{"formula": "diamond cubic Si", "case": "Ir substitutional, charge 0, spin 1/2, about C3v symmetry, nucleus: Si with 4 Si at 2.35 to 2.36 Å, 3.95 Å from the atom with the most spin, mean of 3 alike", "xc": "PBEsol on HSE06 geometries", "remark": "the isotropic part lacks core polarization", "isotropic hyperfine interaction with the ²⁹Si nucleus [MHz]": -33.1, "anisotropic ²⁹Si hyperfine constant b (A∥ = a + 2b) [MHz]": -4.10}
{"formula": "4H-SiC", "sg": "P63mc", "case": "interstitial Fe, 4H polytype, charge -1, spin 1/2, about C1 symmetry, nucleus: Si with 4 C at 1.88 to 2.03 Å and 1 Fe at 2.19 Å, 2.19 Å from the atom with the most spin", "xc": "DD-PBE0 on HSE06 geometries", "remark": "the isotropic part lacks core polarization", "isotropic hyperfine interaction with the ²⁹Si nucleus [MHz]": 10.2, "anisotropic ²⁹Si hyperfine constant b (A∥ = a + 2b) [MHz]": -4.13}
{"formula": "alpha-quartz SiO2", "sg": "P3221", "case": "vacancy of O next to a vacancy of Si, charge +1, spin 1/2, about C1 symmetry, nucleus: Si with 4 O at 1.57 to 1.90 Å, 1.9 Å from the atom with the most spin", "xc": "PBEsol on HSE06 geometries", "remark": "this charge is never the stable one; the isotropic part lacks core polarization", "isotropic hyperfine interaction with the ²⁹Si nucleus [MHz]": 9.04, "anisotropic ²⁹Si hyperfine constant b (A∥ = a + 2b) [MHz]": -0.99}
{"formula": "zinc-blende Si₀.₅Ge₀.₅", "case": "F in an interstitial position, an ordered alloy, charge 0, spin 1/2, about Cs symmetry, nucleus: Si with 4 Ge at 2.38 to 2.40 Å, 5.51 Å from the atom with the most spin", "xc": "PBEsol on HSE06 geometries", "remark": "this charge is never the stable one; the isotropic part lacks core polarization", "isotropic hyperfine interaction with the ²⁹Si nucleus [MHz]": -28.7, "anisotropic ²⁹Si hyperfine constant b (A∥ = a + 2b) [MHz]": -2.32}